Calculated properties

We ran optB88-vdW on tetragonal SrSnO2 [P4mm, No. 99] and found that its calculated energy gap is 1.33 eV.
We ran PBE+D3(BJ) on tetragonal ordered FeSe0.25Te0.75 [P4mm, No. 99] (-4.5% uniaxial strain along [100], other dimensions held) and found that its density of electronic states g(E) within roughly 0.2 eV on either side of the Fermi level is 0.609 states/eV per atom, its spin polarization P close to the Fermi level is 11.65 %, its largest atomic spin magnetic moment is 2.074 μ_B and its uniaxial tensile stress (negative in compression) is -5.229 GPa.
When trigonal In2GaP2As [P3m1, No. 156] is calculated with GGA-PBEsol, the Hill-averaged shear modulus GH is 33.29 GPa, the Young's modulus (Voigt–Reuss–Hill average) is 85.45 GPa, the elastic stiffness constant C11 is 114.0 GPa, the elastic stiffness constant C12 is 42.49 GPa, the elastic stiffness constant C13 is 37.13 GPa and the elastic stiffness constant C33 is 130.9 GPa.
When tetragonal InGa2As3 [I-4m2, No. 119] (+1.2% biaxial strain in the (001) plane) is calculated with PET-OMAD-S (machine-learned potential), the average volume per atom is 24.8 Å3/atom.
We ran rev-vdW-DF2 on tetragonal LuCu4Al8 [I4/mmm, No. 139] and found that its formation energy is -0.28 eV per atom.
When orthorhombic In3AlN2Sb2 [Cmm2, No. 35] is calculated with r²SCAN, the density of electronic states g(E) within roughly 0.2 eV on either side of the Fermi level is 0.247 states/eV per atom.
We ran GGA-PBEsol on tetragonal AlGa2P3 [I-4m2, No. 119] (+2% biaxial strain in the (001) plane) (remark: without LO-TO splitting) and found that its top zone-centre optical mode is 429 1/cm.
When trigonal SnSi5C6 [P31m, No. 157] is calculated with GW (G₀W₀@PBE), the calculated lowest direct band-gap energy E_dir is 3.196 eV.